Calculated properties

Task: estimate the r2SCAN result for Fe2Pd7 (Fmmm).
Answer: bulk elastic modulus 180 GPa